* Ru4Ir5 (space group I4/mmm): hybrid DFT (HSE06) lowest q = 0 optical phonon frequency ν_opt (minus sign if imaginary) 130.1 cm-1
* ZrRuCoGa (space group F-43m): DFT (PBEsol) lowest q = 0 optical phonon frequency ν_opt (minus sign if imaginary) 193.6 cm-1
* Mn3Co4 (space group I4/mmm): MACE-MPA-0 (machine-learned potential) lowest q = 0 optical phonon frequency ν_opt (minus sign if imaginary) 119.0 cm-1
* PtNi3Cu2 (space group P-3m1): DFT (PBEsol) lowest q = 0 optical phonon frequency ν_opt (minus sign if imaginary) 88.35 cm-1